DFT results

formula & symmetry & theory & maximum long-time d-shell magnetic moment in the paramagnetic phase [μB] & maximum short-time (τ = 0) d-shell moment [μB] & quasiparticle mass renormalization \\
\hline
FeB & Cmcm, No. 63 & PBEsol+DMFT & 0.981 & 1.925 & 2.733 \\